First-principles data

- Mn2MoB (Cmcm): DFT (r2SCAN) net magnetization 0.00 Bohr magnetons per atom
- Sr2TlSbO6 (R-3): DFT (r2SCAN) high-frequency dielectric constant ε∞ (r2SCAN) 4.61